Calculated properties

[r2SCAN+rVV10] Be12Pt [I4/mmm]: E_form = -0.09 eV atom⁻¹
[r2SCAN+rVV10] Be2Li3I7 [C2/m]: E_form = -0.97 eV atom⁻¹
[r2SCAN+rVV10] TlBi [P4/mmm]: E_form = 0.01 eV atom⁻¹
[DFT (r2SCAN)] KPt3C7N7 [C222_1]: E_form = 0.06 eV atom⁻¹